Calculated properties

Formula & Symmetry & Theory & Remark & Total magnetic moment per atom [μB per atom] \\
\hline
KNiCl$_{3}$ (potassium nickel trichloride) & Imma & r2SCAN+U & - & 0.00 \\
Ba$_{2}$AsO & I4/m & r2SCAN+rVV10 & - & 0.00 \\
Th$_{3}$Si$_{4}$Cl$_{2}$ & P$\bar{3}$m1 & r2SCAN+rVV10 & - & 0.00 \\
P2H4 & P21/c & r2SCAN+D4 & - & 0.00 \\
KBa$_{2}$FeSe$_{4}$ & I$\bar{4}$2m & r2SCAN & - & 0.00 \\
KTlPb$_{2}$S$_{3}$ & Cc & r2SCAN+rVV10 & - & 0.00 \\
CdMnWBr$_{7}$ & C222$_{1}$ & r2SCAN+U+rVV10 & - & 0.00 \\
Ag4ZrS4 & I-42m & HSEsol & - & 0.00 \\
KLi$_{2}$Be$_{3}$P$_{3}$ & P6$_{3}$/mmc & r2SCAN+rVV10 & - & 0.00 \\
PbGeF$_{6}$ & R$\bar{3}$m & r2SCANh & - & 0.00 \\
BiSnI2 & R-3m & r2SCAN & - & 0.00 \\
YOsIrSi & F$\bar{4}$3m & r2SCAN+rVV10 & - & 0.00 \\
SrSc$_{2}$O$_{4}$ (strontium scandate) & Cmcm & PBE & - & 0.00 \\
FeO(OH) (iron oxyhydroxide) & R3m & r2SCAN+U+rVV10 & - & 0.00 \\
CeScN2 & R-3m & r2SCAN & - & 0.00 \\
GdPt$_{2}$Ge$_{2}$ & P2$_{1}$/c & r2SCAN & - & 0.00 \\
LiOH (lithium hydroxide) & P4mm & r2SCAN+rVV10 & - & 0.00 \\
HfNBr (hafnium nitride bromide) & P4/nmm & r2SCAN+rVV10 & - & 0.00 \\
alpha-TeO2 & P41212 & r2SCAN+U & - & 0.00 \\
CaMg$_{2}$Bi$_{2}$ & P$\bar{3}$m1 & PBE & - & 0.00 \\
Pb2ReO5 & Ibam & PBEsol & - & 0.00 \\
AlTaO$_{4}$ (aluminum tantalate) & P2/c & r2SCAN & - & 0.00 \\
Tl$_{2}$Cu$_{2}$HfTe$_{4}$ & P4$_{2}$/mcm & r2SCAN+rVV10 & - & 0.00 \\
Tm$_{2}$LuScO$_{6}$ & R3 & r2SCAN & 4f moments left out & 0.00 \\